First-principles data

* the gas-phase dissociation P(NMe2)2 → P(NMe2) + NMe2: PBE0-D3(BJ)//ωB97X-D3(BJ) (remark: not checked against measurements) bond dissociation energy (BDE) at 0 K 2.74 eV
* Ta(NH3)F* → TaF* + NH3* on the N-terminated ε-TaN(10-11) surface: rev-vdW-DF2 (remark: this method puts whole depositions too far uphill) ΔE of reaction with adsorbates at infinite separation -0.39 eV
* non-crystalline HfO2 with 6.7 surface OH groups per square nanometer, reaction O-H* + HfI4 → O-HfI3* + HI at a full inhibitor layer of ethanol (bound by EtOH + OH* → C2H5O* + H2O; 5.9 per nm²), 1.19 nm² supercell: HSE06-D3(BJ)//r2SCAN+rVV10 (remark: not checked against measurements; one patch of a glass that a learned potential made) reaction energy from the separated reactants to the adsorbed products -0.48 eV
* antipolar orthorhombic Pbca HfO2 with a neodymium cation fraction of 18.8% and a compensating oxygen-vacancy concentration of 4.69% of O sites, fully relaxed, single Hf26Nd6O61 SQS: LDA (remark: not checked against measurements; the polar phase is strongly distorted; the antipolar phase is strongly distorted) ΔE vs. Pca2_1 0.6 meV per formula unit
* α-quartz germanium dioxide in P3_121, O vacancy, charge +1, spin 1/2, about C1 symmetry, nucleus: Ge with 3 O at 1.76 to 1.77 Å, with the most spin: DD-PBE0 on HSE06 geometries (remark: this charge is never the stable one) nuclear quadrupole coupling constant CQ of ⁷³Ge -8.86 MHz, spin-up minus spin-down electron count in the atom's Voronoi cell 0.629 electrons
* beta-silicon nitride, Al dopant on a Si site: DD-RSH-CAM (remark: this method missed its lab check on levels) zero-phonon line (ZPL) for electron capture at q = 0 5.55 eV, Franck–Condon relaxation energy on electron trapping by the 0 charge state 1.03 eV, average phonon energy ⟨ħω⟩ for electron trapping at a defect of charge 0 87 meV, lower bound on the HR factor for electron capture at charge 0 11.7, classical barrier for nonradiative electron capture in the 0 charge state 4.99 eV, emission peak energy for radiative electron capture in charge state 0 4.52 eV
* CH3C(CH)NH2 adsorbate on CoSi2(111), Si-terminated: rev-vdW-DF2 nearest-neighbour C_ads–Si_surf distance 1.86 Å, nearest-neighbour C_ads–Co_surf distance 2.17 Å, d_max(C-C) within the adsorbate 1.50 Å, r(C–N) within the adsorbate 1.33 Å
* rutile TiO2 with 2 Er for Ti and 1 O vacancy in 8 formula units, lowest arrangement found, stress-free, space group Imm2: r2SCAN+rVV10 (remark: not checked against measurements) mean titanium–ligand distance 1.906 Å, shortest nearest-neighbour bond length at Ti sites 1.764 Å, effective coordination number of Ti 4.9, maximum displacement of titanium atoms from their ideal sites 0.44 Å, mean erbium–ligand distance 2.212 Å, shortest nearest-neighbour bond length at Er sites 2.179 Å
* H3O⁺-mediated hydrolysis of the Si–C bond of the SiC or SiCO model cluster Si(OH)3-CH2SiH3 in water, no further explicit waters, etchant at 1 mol/L, direct path with no adduct: DLPNO-CCSD(T)/CBS//B3LYP-D4 plus ωB97M-V/SMD solvation (remark: this method missed its lab check; the change with temperature is unreliable; with so few waters the separated reactants lie too high, so the etchant seems too reactive) decadic logarithm of the Eyring–Polanyi rate per bond in s⁻¹ at 80 °C with etchant at 1 mol dm⁻³ -7.2, decadic logarithm of the Eyring–Polanyi rate per bond in s⁻¹ at 160 °C with etchant at 1 mol dm⁻³ -4.6
* HfAl3 in I4/mmm, Al_Hf–V_Hf defect complex, tetragonal D0_22-ordered, space group I4/mmm (No. 139): r²SCAN (remark: not checked against measurements; its lowest form is 2 × Hf vacancy plus Al interstitial) E_bind (energy released on pairing) for 2 × Hf vacancy and Al interstitial 1.15 eV
* (-9 16 -7)/(-1 1 0) asymmetric tilt grain boundary with a 25.9° misorientation about [111] in fcc Rh: LAK + Landauer transport (remark: the same calculation in r2SCAN missed its lab check) area-normalized resistance 0.412 fΩ m², average reflection probability R for electrons incident from the (-9 16 -7) grain 48.7 %, average reflection probability R for electrons incident from the (-1 1 0) grain 49.5 %, conductance per area from the Landauer formula 1.190 ×10¹⁵ S/m²
* Si(001)-(2×1):Cl surface (termination intact outside the sites involved), band of the Se-H stretch of SeH bonded to Si (one mode per cell) at the reacting site after the step H2Se(g) → SeH* + H* (at the two atoms of one dimer (bare Si and bare Si)), cell area 2.4 nm²: rev-vdW-DF2 (remark: the product may have lower forms) d_avg of the bonds involved in the stretching mode 1.491 Å
* non-crystalline InGaZnO4 with 6.9 surface OH per nm², reaction O-H* + O-Hf(NEtMe)3* → (O)2Hf(NEtMe)2* + HNEtMe (later ligand exchange; following O-H* + Hf(NEtMe)4 → O-Hf(NEtMe)3* + HNEtMe; the grafted Hf is bonded to two O of the surface), 1.16 nm² surface cell: RPBE//r2SCAN+rVV10 (remark: r2SCAN+rVV10 missed its lab check on barriers; a higher saddle may lie on the way; may be largely strain; one patch of a glass that a learned potential made) activation barrier relative to the start of the reaction pathway 0.63 eV, reverse reaction barrier relative to the adsorbed product state 0.28 eV
* am-In2O3, O atom (neighbours In at 2.10 Å (which has 6 O), In at 2.12 Å (6 O), In at 2.17 Å (6 O), In at 2.21 Å (5 O)), non-defective cell, melt-quench realization 1, spectrum broadened by 1 eV, photon energies calibrated using the experimental ZnO peak: r2SCAN with a full core hole (remark: such values missed their lab check; a learned potential made the glass) rising-edge energy at 0.25 Mb in the O K-edge absorption spectrum 531.97 eV, O K-edge XAS centroid (528–548 eV) 538.35 eV, O K-edge XANES peak energy (peak 1 of 2) 533.7 eV, O K-edge NEXAFS peak energy (2nd peak out of 2) 539.3 eV
* non-crystalline SiO2 carrying 4.1 OH per nm² of surface, C atom (in C3H8ClOSi; bonded to 3 H and C) of the adsorbed product of the step O-Si(nPr)Cl2* + H2O → O-Si(nPr)Cl(OH)* + HCl (earlier: Si(nPr)Cl3 binds at O-H and loses Cl as HCl), adsorbed at a surface density of 0.69 × 10¹⁴ per cm²: PBEsol ΔSCF on r2SCAN+rVV10 geometries (remark: not checked against measurements; one small patch, and a learned potential made the glass; the surface is metastable, as it has a lower form; the product may have lower forms) core-level C 1s binding-energy shift (relative to C bonded to 3 H and C in gaseous Si(nPr)Cl3) -0.70 eV
* a-In–Ga–Zn–O with cation ratio In:Ga:Zn = 3:1:1, In atom (bonded to 5 O; 3.12 Å from the defect) at interstitial H (charge +1; as a hydroxyl; nearest metals In at 2.5 Å, In at 2.8 Å, In at 2.9 Å, In at 3.1 Å and In at 3.1 Å): HSE06 on r2SCAN geometries (remark: such values missed their lab check, which had only other elements; a learned potential made the glass) ¹¹⁵In quadrupolar coupling constant C_Q 201 MHz